DFT results

Crystal  Space group  Case  Functional  Remark  Result
MgBiSbSe4  C2/m  +2% uniaxial strain along [100]  DFT-PBE  -  energy difference ΔE with respect to the unstrained lattice 1.410 meV atom⁻¹; σ (uniaxial, tension positive) 0.814 GPa
trigonal RhCo  P3m1  +1.2% biaxial strain in the (0001) plane  MACE-MPA-0 (machine-learned potential)  -  energy difference ΔE with respect to the unstrained lattice 5.405 meV atom⁻¹; half-trace of the in-plane stress tensor (compression negative) 5.432 GPa
tetragonal ordered Mg0.2Zn0.8O  I-4m2  -1.5% biaxial strain in the (100) plane  rigid-ion Morse (force field)  -  energy difference ΔE with respect to the unstrained lattice 3.450 meV atom⁻¹; half-trace of the in-plane stress tensor (compression negative) -3.085 GPa
monoclinic CaCH2O3Cl  C2/m  -1% biaxial strain in the (001) plane  DFT-PBE  -  energy difference ΔE with respect to the unstrained lattice 1.177 meV atom⁻¹; half-trace of the in-plane stress tensor (compression negative) -1.277 GPa
hexagonal WC  P-6m2  -1% biaxial strain in the (0001) plane  PET-OMat-S (machine-learned potential)  -  energy difference ΔE with respect to the unstrained lattice 5.582 meV atom⁻¹; half-trace of the in-plane stress tensor (compression negative) -8.622 GPa
alpha-LiH2N  I-4  +2.25% shear strain between [001] and [110]  PET-OMAD-S (machine-learned potential)  -  energy difference ΔE with respect to the unstrained lattice 0.141 meV atom⁻¹; τ 0.298 GPa
cubic AlN  F-43m  +2% biaxial strain in the (111) plane, other dimensions held  MEAM (force field)  -  energy difference ΔE with respect to the unstrained lattice 13.26 meV atom⁻¹; half-trace of the in-plane stress tensor (compression negative) 9.720 GPa
tetragonal In3PAs2  I-4m2  +3% biaxial strain in the (001) plane  DFT (LDA)  -  energy difference ΔE with respect to the unstrained lattice 11.25 meV atom⁻¹; half-trace of the in-plane stress tensor (compression negative) 2.270 GPa
Ba4Ta2O9  P63/m  +2.4% biaxial strain in the (0001) plane, other dimensions held  PET-OMAD-S (machine-learned potential)  -  energy difference ΔE with respect to the unstrained lattice 12.04 meV atom⁻¹; half-trace of the in-plane stress tensor (compression negative) 4.377 GPa
orthorhombic ordered In0.25Ga0.75P0.75Sb0.25  Pmm2  -1.2% uniaxial strain along [100]  DFT-PBE  -  energy difference ΔE with respect to the unstrained lattice 1.181 meV atom⁻¹; σ (uniaxial, tension positive) -1.199 GPa
BaSrMn2O6  P-6m2  -1.2% uniaxial strain along [1-100]  MACE-MPA-0 (machine-learned potential)  not the ground state  energy difference ΔE with respect to the unstrained lattice 0.842 meV atom⁻¹; σ (uniaxial, tension positive) -1.643 GPa
rhombohedral LiYPCl  R3m  +2.25% biaxial strain in the (0001) plane  PET-MAD-S 1.6+D3(BJ) (machine-learned potential)  -  energy difference ΔE with respect to the unstrained lattice 7.278 meV atom⁻¹; half-trace of the in-plane stress tensor (compression negative) 2.315 GPa
trigonal Hg6SeS2Te3  P31m  -2.25% biaxial strain in the (10-10) plane, other dimensions held  PET-OMAD-S+D3(BJ) (machine-learned potential)  -  energy difference ΔE with respect to the unstrained lattice 8.271 meV atom⁻¹; half-trace of the in-plane stress tensor (compression negative) -1.895 GPa
monoclinic PtPdAu2  P2/m  +0.75% uniaxial strain along [100]  PET-MAD-S 1.6 (machine-learned potential)  -  energy difference ΔE with respect to the unstrained lattice 0.271 meV atom⁻¹; σ (uniaxial, tension positive) 0.715 GPa
SiGe  Pm  -2% uniaxial strain along [001]  Tersoff (force field)  -  energy difference ΔE with respect to the unstrained lattice 3.838 meV atom⁻¹; σ (uniaxial, tension positive) -2.861 GPa
rhombohedral Mg4Zn3O7  R-3m  +3% uniaxial strain along [1-100]  rigid-ion Morse (force field)  -  energy difference ΔE with respect to the unstrained lattice 6.590 meV atom⁻¹; σ (uniaxial, tension positive) 7.391 GPa
Na3ClI2  P-3m1  +1.5% biaxial strain in the (0001) plane  DFT (LDA)  -  energy difference ΔE with respect to the unstrained lattice 1.326 meV atom⁻¹; half-trace of the in-plane stress tensor (compression negative) 0.508 GPa
C40 TaGe2  -  +1.5% uniaxial strain along [0001]  PET-OMat-S (machine-learned potential)  -  energy difference ΔE with respect to the unstrained lattice 2.692 meV atom⁻¹; σ (uniaxial, tension positive) 3.535 GPa
MgO2  R-3m  +5.4% shear strain between [1-100] and [0001]  DFT-PBE  -  energy difference ΔE with respect to the unstrained lattice 5.317 meV atom⁻¹; τ 3.063 GPa
TaWN2  P3m1  +1.5% biaxial strain in the (0001) plane  SevenNet-0 (machine-learned potential)  -  energy difference ΔE with respect to the unstrained lattice 7.334 meV atom⁻¹; half-trace of the in-plane stress tensor (compression negative) 6.106 GPa
trigonal GaAlSbBi  P3m1  +1.5% biaxial strain in the (0001) plane  PW91  -  energy difference ΔE with respect to the unstrained lattice 4.343 meV atom⁻¹; half-trace of the in-plane stress tensor (compression negative) 1.402 GPa
cubic LaAg2In  Fm-3m  +1.5% biaxial strain in the (110) plane  MACE-MPA-0 (machine-learned potential)  -  energy difference ΔE with respect to the unstrained lattice 2.344 meV atom⁻¹; half-trace of the in-plane stress tensor (compression negative) 1.009 GPa
Ag  -  -1.5% uniaxial strain along [110]  EAM (force field)  -  energy difference ΔE with respect to the unstrained lattice 1.341 meV atom⁻¹; σ (uniaxial, tension positive) -1.736 GPa
alpha-Si3N4  -  +0.8% biaxial strain in the (10-10) plane  GFN1-xTB (tight binding)  -  energy difference ΔE with respect to the unstrained lattice 1.575 meV atom⁻¹; half-trace of the in-plane stress tensor (compression negative) 2.732 GPa